{"compound": "SrAg(SeO3)2", "space_group": "C2/c", "method": "r2SCAN meta-GGA", "maximum phonon wavenumber [cm⁻¹]": 857, "arithmetic mean of the phonon frequencies [cm⁻¹]": 322, "Debye temperature ΘD based on the mean phonon frequency ⟨ω⟩ [K]": 617, "largest phonon band gap [cm⁻¹]": 109, "vibrational energy at 0 K [meV per atom]": 59.8, "mass-specific isochoric heat capacity at 298 K [kJ/(kg K)]": 0.438}
{"compound": "Li2PtGa", "space_group": "F-43m", "method": "r2SCAN meta-GGA", "pressure coefficient of the highest-frequency mode [cm-1/GPa]": 5.7, "mode Grüneisen parameter γ of the highest optical phonon": 1.22, "γ_min for phonon modes with ω ≥ 50 cm-1": 1.22, "bulk modulus [GPa]": 92}